First-principles data

compound & symmetry & system & functional & remark & metastable transition level above valence band (+2/+1) [eV] \\
\hline
monoclinic hafnium oxide & P2_1/c & W_Hf-O_i associate & DFT (r2SCAN) & W_Hf–O_i(+2) is lower with its parts further apart & 1.14 \\